Computed values

formula & system & functional & remark & Re character at the bottom of the conduction band [%] & minority-spin CBM minus majority-spin CBM [eV] \\
\hline
2H-stacked MoSe₂ (P63/mmc) in which rhenium substitutes for 2% of the molybdenum atoms (impurity density 3.2×10²⁰ cm⁻³) & bulk layered structure, periodically repeated neutral impurities, r2SCAN+rVV10 lattice of the pure host, spin-orbit coupling not included & LAK on r²SCAN+rVV10 geometries & not checked against measurements & 6.9 & 0.021 \\